When GeN4SiSr2 in I-4 is calculated with HSE06 (remark: doubtful: it includes the strain energy of another functional's geometry), the energy relative to the composition-weighted average of SrGeN2 and SrSiN2 in their I-42d forms is 4.587 meV per atom.